{"compound": "Fd-3m Si_(1−x)Te_x with x = 0.781% (3.9×10²⁰ substitutional Te atoms per cm³)", "system": "periodic array of neutral dopants, at the undoped r2SCAN lattice, no spin-orbit coupling", "method": "r2SCAN", "remark": "not checked against measurements", "Fermi level relative to the conduction band minimum of the undoped host at the same electron concentration with a jellium background [eV]": 0.238}
{"compound": "Si (Fd-3m) with Bi on 1.85% of the Si sites (9.2×10²⁰ cm⁻³)", "system": "periodic array of neutral dopants, at the undoped r2SCAN lattice, no spin-orbit coupling", "method": "LAK on r²SCAN geometries", "remark": "not checked against measurements", "EF − EC [eV]": 0.254}
{"compound": "ZnO:Hf (P63mc, [Hf] = 2.6×10²¹ cm⁻³, 6.25% of Zn sites)", "system": "periodic array of neutral dopants, at the undoped r2SCAN lattice, no spin-orbit coupling", "method": "HSE06 on r²SCAN geometries", "remark": "not checked against measurements", "electron Fermi energy (EF − Ec) from the unperturbed host band structure at the same carrier concentration [eV]": 2.430, "rigid-band DOS at EF of the host at the same n-type carrier concentration [per eV per cm³]": 4.8e+21}
{"compound": "Si3Ge:Te (P-4m2, [Te] = 7.5×10²⁰ cm⁻³, 6.25% of Ge sites)", "system": "ordered alloy, periodic array of neutral dopants, at the undoped r2SCAN lattice, no spin-orbit coupling", "method": "r2SCAN", "remark": "not checked against measurements; the sampled k-points may miss some valleys", "Fermi level relative to the conduction band minimum of the undoped host at the same electron concentration with a jellium background [eV]": 0.534}